Computed values

Formula	System	Theory	Remark	l = 1 component of the spin population in the atom's PAW sphere [electrons]
corundum (alumina)	silicon–magnesium complex (SiAl–MgAl), charge -1, spin 1/2, about C1 symmetry, nucleus: O with 1 Si at 1.74 Å and 3 Al at 1.87 to 2.12 Å, 1.74 Å from the atom with the most spin	HSE06 hybrid DFT	this charge is never the stable one	0.034